Calculated properties

Q: What does harmonic transition-state theory on r2SCAN+rVV10//rev-vdW-DF2 give for C2H5* + O* → CH3CH* + OH* on Ru(10-11) (remark: the same calculation in rev-vdW-DF2 missed its lab check on barriers)?
A: The log10 of the forward rate constant in s⁻¹ at 200 °C, per site at unit coverages is 0.8, the log10 of the forward rate constant in s⁻¹ at 300 °C, per site at unit coverages is 3.0, the log10 of the forward rate constant in s⁻¹ at 400 °C, per site at unit coverages is 4.5 and the log10 of the reverse rate constant in s⁻¹ at 300 °C, per site at unit coverages is 2.8.

Task: estimate the harmonic transition-state theory on optB88-vdW//rev-vdW-DF2 result for the reaction MoCp(CO)3* → MoCp(CO)2* + CO* on Mo(110) (remark: the same calculation in rev-vdW-DF2 missed its lab check on barriers).
Answer: log₁₀ of the forward rate constant k_f (s⁻¹) at 200 °C 8.5, log₁₀ of the forward rate constant k_f (s⁻¹) at 300 °C 9.4, log₁₀ of the forward rate constant k_f (s⁻¹) at 400 °C 10.0 and log10 of the reverse rate constant in s⁻¹ at 300 °C, per site at unit coverages 8.5